Calculated properties

We ran a hydrogen-like model (on r2SCAN's band mass) on P_{Si} in Ge6Si65Sb4 in R3, rhombohedral (remark: a hydrogen-like estimate) and found that its donor transition level of the dopant below the conduction-band minimum is 0.03 eV and its distance of the deepest charge transition level from the closer band edge is 0.03 eV.
We ran r2SCAN, against HSE06's band edges on F_{O} in K2PbO2 (potassium plumbite) in P-1, triclinic and found that its donor transition level of the dopant below the conduction-band minimum is 1.23 eV and its distance of the deepest charge transition level from the closer band edge is 1.23 eV.
We ran r2SCAN, against HSE06's band edges on As_{Si} in CdZnSi2P4 in I-4, tetragonal and found that its donor transition level of the dopant below the conduction-band minimum is 0.75 eV, its distance of the deepest charge transition level from the closer band edge is 0.75 eV and its acceptor level above the VBM is 1.82 eV.
We ran a hydrogen-like model (on r2SCAN+rVV10's band mass) on O_{N} in CdZnSn2N4 (cadmium zinc tin nitride) in I-4, tetragonal (remark: a hydrogen-like estimate) and found that its donor transition level of the dopant below the conduction-band minimum is 0.01 eV and its distance of the deepest charge transition level from the closer band edge is 0.01 eV.